First-principles data

Task: estimate the r2SCAN result for a gallium-for-carbon substitution in 3C-silicon carbide (space group #216) (charge state +1, 2 unpaired electrons) (remark: rough, as its electronic state depends on the k-points).
Answer: smallest eigenvalue of the on-site force-constant matrix of Ga 14.4 eV/Å², intermediate principal on-site spring constant k_mid of gallium 14.4 eV/Å² and Ga self-force constant along the stiffest principal axis 24.5 eV/Å²